DFT results

Within DD-r2SCANH with spin-orbit coupling, SrCu2O2 (I41/amd) is found to have a calculated band gap of 3.53 eV. In experiments on it, the band gap is 3.3 eV (298 K).
Within DFT-r2SCAN, Li3Sn (P3m1) is found to have a volume of 17.8 Å³ per atom.
LiBe2BS4 (Pc) was studied in DFT-r2SCAN, where its volume equals 14.6 Å³ per atom.
Within r2SCAN+rVV10, NaLi3Sr4As4 (P63mc) is found to have a calculated least direct gap of 1.43 eV.
Within evGW0 from r2SCAN, BaCaTi2O6 (R3) is found to have a least direct gap by evGW0 of 4.93 eV.
NaLi4InO4 (P2/m) was studied in r2SCAN+rVV10, where its density equals 4.01 g/cm³, its energy above competing phases equals 30 meV/atom and its cohesive energy equals 4.11 eV/atom.
KAsF6 (P3m1) was studied in r2SCAN+rVV10, where its formation energy equals -2.66 eV per atom.
Within DFT-r2SCAN, LiAgBi (P63/mmc) is found to have a density of 8.08 g/cm³, a cohesive energy of 2.42 eV/atom and a states at Fermi level of 0.284 per eV per atom.